Simulation summary

Ca3Zn3BiAs2H3 (space group R3, no. 146) by PBEsol -> calculated band gap 0.9 eV
InAlO3 (space group R3m, no. 160), (11-20) biaxial strain, ε = -3.6% by SevenNet-0+D3(BJ) (machine-learned potential) -> volume 11 Å³/atom
cadmium(II) selenide (space group P42/mnm, no. 136), [110]–[001] shear strain: +1.2% by PBEsol -> calculated smallest direct gap 0.645 eV; vs experiment: unstrained CdSe (P63mc): band gap 1.7 eV (bulk)
Ni2Ga2Pb (space group P-3m1, no. 164) by LDA -> volume 15 Å³/atom
full-Heusler MnFe2Si, (110) biaxial strain, ε = -0.8% by HSE06 (remark: doubtful; without LO-TO splitting) -> highest zone-center phonon frequency 312 cm-1
beta-indium(II) selenide (space group P63/mmc, no. 194) by r2SCAN+D3(BJ)-ATM -> volume 30 Å³/atom
BeCdSn2As4 (space group I-4, no. 82) by PET-OMat-S+D3(BJ) (machine-learned potential) -> lowest optical phonon at the zone centre (negative if imaginary) 50.95 cm⁻¹, mean lattice thermal conductivity at 300 K 9.582 W/(m K), lattice thermal conductivity across the c axis at 300 K 10.05 W/(m K), lattice thermal conductivity along the c axis at 300 K 8.644 W/(m K), mean lattice thermal conductivity at 300 K with a single isotope of each element 9.854 W/(m K)
B4AsP3 (space group P63mc, no. 186) by r2SCAN+D3(BJ) (remark: doubtful: it includes the strain energy of another functional's geometry) -> energy of mixing from BP and BAs in the P63mc structure 6.179 meV/atom
BaTiWO6 (space group P312) by LDA (remark: doubtful) -> mean electron effective mass 2.27 m_e
Ru2Cu2Zn3Cd (space group Fmmm), +2% biaxial strain in the (001) plane by HSE06 -> density of states within about 0.2 eV of the Fermi level 0.272 states/eV per atom, energy relative to the unstrained cell 8.502 meV/atom, mean in-plane stress, positive in tension 4.593 GPa
hcp elemental rubidium (space group P63/mmc, no. 194) by HSE06 -> density of states within about 0.2 eV of the Fermi level 0.790 states/eV per atom, mean Fermi velocity 8.424 10⁵ m/s
ZrTa3Zn2 (space group Fmm2) by HSE06 -> volume 17 Å³/atom
In2Al4P3Sb3 (space group P3m1, no. 156) by PBEsol -> elastic constant C44 25.22 GPa, Poisson's ratio (Hill average) 0.291, Vickers hardness (empirical estimate) 4.292 GPa, longitudinal speed of sound in a polycrystal 4.790 km/s, transverse speed of sound in a polycrystal 2.602 km/s, elastic Debye temperature 290.9 K
HfTh2O3I6 (space group Cm, no. 8) by LDA -> mean electron effective mass 0.49 m_e
RuRh2 (space group I4/mmm) by r²SCAN -> resistivity times mean free path, ρλ (in the basal plane) 4.008 10⁻¹⁶ Ω m², resistivity times mean free path, ρλ (along c) 6.737 10⁻¹⁶ Ω m²
germanous oxide (space group Pca21, no. 29) by LDA -> volume 15 Å³/atom
ordered Cd0.125Hg0.375Zn0.5Te (space group P3m1, no. 156) by Stillinger-Weber (force field) -> lowest optical phonon at the zone centre (negative if imaginary) 15.91 cm⁻¹
NiAs-type SnCu, (10-10) biaxial strain, ε = +1.2% by HSE03 -> calculated band gap 0.0 eV
MnAu4 (space group I4/m, no. 87) by PBEsol (remark: without LO-TO splitting) -> highest zone-center phonon frequency 170 cm-1
Ba4PtP (space group P2/m), -0.5% biaxial strain in the (010) plane by PBEsol -> density of states within about 0.2 eV of the Fermi level 0.677 states/eV per atom, energy relative to the unstrained cell 0.196 meV/atom, mean in-plane stress, positive in tension -0.147 GPa
TaNiCo2Cu2 (space group Imm2, no. 44) by PBEsol -> energy of mixing from TaNiCu4 and TaNiCo4 in the F-43m structure 46.89 meV/atom, Poisson's ratio (Hill average) 0.310, longitudinal speed of sound in a polycrystal 5.569 km/s, transverse speed of sound in a polycrystal 2.921 km/s, elastic Debye temperature 427.7 K
pyrite-type SiN2, -1% strain applied along the [111] axis by SevenNet-l3i5 (machine-learned potential) -> energy relative to the unstrained cell 1.486 meV/atom, uniaxial stress, positive in tension -6.281 GPa
CaB2HfO6 (space group R-3c, no. 167) by HSE06 -> lattice constant a 4.902 Å, lattice constant c 32.91 Å, density 4.891 g/cm³, mean distance to the nearest neighbour 1.548 Å
RhIn2 (space group Fm-3m, no. 225) by LDA (remark: doubtful: it includes the strain energy of another functional's geometry) -> formation energy -0.3 eV/atom
AlB3N4 (space group P-43m, no. 215), at p = 4 GPa by DD-RSH-CAM -> calculated band gap 5.8 eV
AcOH (space group R-3m) by MS0 -> formation energy -2.3 eV/atom
HfMo3Ga2C2 (space group P3m1) by M11-L -> density of states within about 0.2 eV of the Fermi level 0.452 states/eV per atom
ordered ReAs1.5P2.5 (space group P1, no. 1) by GAM -> volume 17 Å³/atom
LiScNiSi (space group F-43m, no. 216), +2.4% (001) biaxial strain, out-of-plane dimension fixed by PET-OMat-S (machine-learned potential) -> lowest optical phonon at the zone centre (negative if imaginary) 190.1 cm⁻¹
Sc2InYN4 (space group Cmmm, no. 65) by r²SCAN -> calculated smallest direct gap 1.159 eV
ZrSnO4 (space group Cmmm) by r²SCAN -> volume 13 Å³/atom
Cu2HgPbTe4 (space group I-42m) by PBEsol -> density of states within about 0.2 eV of the Fermi level 0.296 states/eV per atom